r2SCAN+rVV10 run on amorphous HfO2 bearing 6.7 OH groups per square nanometer, surface Hf atom (bonded to 7 O, and to F of the adsorbate; 4.4 Å below the adsorbate-free surface's top heavy atom; one of 2 alike) beside reacted ClF3 (split into ClF (with no bond to the surface) and 2 × F (on Hf)), θ = 0.84 nm⁻² (remark: one small patch, and a learned potential made the glass; other products may be lower) finished: distance from Hf to its nearest bonded O neighbour = 2.00 angstrom, distance from Hf to its farthest bonded O neighbor = 2.30 angstrom, Hf(surface)-F(adsorbate) bond distance = 2.25 angstrom